DFT results

SSc3 (#63) by DFT (r2SCAN) => vibrational free energy (50 K) 37 meV/atom, vibrational free energy (100 K) 35 meV/atom, vibrational free energy (200 K) 21 meV/atom, vibrational free energy (298 K) -4 meV/atom, vibrational free energy (600 K) -121 meV/atom, vibrational free energy (1000 K) -335 meV/atom
jeremejevite (Al6B5F3O15) by DFT (r2SCAN) => vibrational free energy (50 K) 110 meV/atom, vibrational free energy (100 K) 110 meV/atom, vibrational free energy (200 K) 106 meV/atom, vibrational free energy (298 K) 98 meV/atom, vibrational free energy (600 K) 46 meV/atom, vibrational free energy (1000 K) -72 meV/atom
AlCuSe4Sn (#82) by r²SCAN+rVV10 => vibrational free energy (50 K) 30 meV/atom, vibrational free energy (100 K) 25 meV/atom, vibrational free energy (200 K) 3 meV/atom, vibrational free energy (298 K) -29 meV/atom, vibrational free energy (600 K) -171 meV/atom, vibrational free energy (1000 K) -419 meV/atom
hexagonal promethium oxide by DFT (r2SCAN) => vibrational free energy (50 K) 53 meV/atom, vibrational free energy (100 K) 50 meV/atom, vibrational free energy (200 K) 38 meV/atom, vibrational free energy (298 K) 17 meV/atom, vibrational free energy (600 K) -85 meV/atom, vibrational free energy (1000 K) -278 meV/atom
Ba7Cl2F12 (P-6) by DFT (r2SCAN) => vibrational free energy (50 K) 31 meV/atom, vibrational free energy (100 K) 28 meV/atom, vibrational free energy (200 K) 9 meV/atom, vibrational free energy (298 K) -21 meV/atom, vibrational free energy (600 K) -155 meV/atom, vibrational free energy (1000 K) -391 meV/atom
O8SrTi4 (#2) by r²SCAN+U => vibrational free energy (50 K) 68 meV/atom, vibrational free energy (100 K) 67 meV/atom, vibrational free energy (200 K) 59 meV/atom, vibrational free energy (298 K) 44 meV/atom, vibrational free energy (600 K) -37 meV/atom, vibrational free energy (1000 K) -200 meV/atom
AlFeIrZr (#216) by DFT (r2SCAN) => vibrational free energy (50 K) 40 meV/atom, vibrational free energy (100 K) 38 meV/atom, vibrational free energy (200 K) 25 meV/atom, vibrational free energy (298 K) 1 meV/atom, vibrational free energy (600 K) -111 meV/atom, vibrational free energy (1000 K) -320 meV/atom
Fe(NH3)2C2O4 (#15) by r²SCAN+U+rVV10 => vibrational free energy (50 K) 192 meV/atom, vibrational free energy (100 K) 190 meV/atom, vibrational free energy (200 K) 183 meV/atom, vibrational free energy (298 K) 171 meV/atom, vibrational free energy (600 K) 110 meV/atom, vibrational free energy (1000 K) -11 meV/atom
C6H4HgN4S2 (#15) by r²SCAN+rVV10 => vibrational free energy (50 K) 158 meV/atom, vibrational free energy (100 K) 156 meV/atom, vibrational free energy (200 K) 145 meV/atom, vibrational free energy (298 K) 129 meV/atom, vibrational free energy (600 K) 55 meV/atom, vibrational free energy (1000 K) -86 meV/atom
wolframite indium niobate by DFT (r2SCAN) => vibrational free energy (50 K) 68 meV/atom, vibrational free energy (100 K) 67 meV/atom, vibrational free energy (200 K) 58 meV/atom, vibrational free energy (298 K) 42 meV/atom, vibrational free energy (600 K) -42 meV/atom, vibrational free energy (1000 K) -209 meV/atom
MnTi(BO3)2 (R-3) by r²SCAN+U => vibrational free energy (50 K) 99 meV/atom, vibrational free energy (100 K) 98 meV/atom, vibrational free energy (200 K) 93 meV/atom, vibrational free energy (298 K) 81 meV/atom, vibrational free energy (600 K) 17 meV/atom, vibrational free energy (1000 K) -120 meV/atom
LiYS2 (R-3m) by DFT (r2SCAN) => vibrational free energy (50 K) 36 meV/atom, vibrational free energy (100 K) 34 meV/atom, vibrational free energy (200 K) 19 meV/atom, vibrational free energy (298 K) -7 meV/atom, vibrational free energy (600 K) -126 meV/atom, vibrational free energy (1000 K) -345 meV/atom
lithium peroxide (#12) by DFT (r2SCAN) => vibrational free energy (50 K) 77 meV/atom, vibrational free energy (100 K) 76 meV/atom, vibrational free energy (200 K) 71 meV/atom, vibrational free energy (298 K) 59 meV/atom, vibrational free energy (600 K) -11 meV/atom, vibrational free energy (1000 K) -159 meV/atom
dinickel boride (#140) by DFT (r2SCAN) => vibrational free energy (50 K) 57 meV/atom, vibrational free energy (100 K) 56 meV/atom, vibrational free energy (200 K) 47 meV/atom, vibrational free energy (298 K) 30 meV/atom, vibrational free energy (600 K) -61 meV/atom, vibrational free energy (1000 K) -239 meV/atom
MgNiO6Ti2 (#146) by r²SCAN+U => vibrational free energy (50 K) 73 meV/atom, vibrational free energy (100 K) 72 meV/atom, vibrational free energy (200 K) 66 meV/atom, vibrational free energy (298 K) 54 meV/atom, vibrational free energy (600 K) -20 meV/atom, vibrational free energy (1000 K) -172 meV/atom
Cl4PdTl2 (#123) by r²SCAN+rVV10 => vibrational free energy (50 K) 22 meV/atom, vibrational free energy (100 K) 14 meV/atom, vibrational free energy (200 K) -16 meV/atom, vibrational free energy (298 K) -57 meV/atom, vibrational free energy (600 K) -225 meV/atom, vibrational free energy (1000 K) -509 meV/atom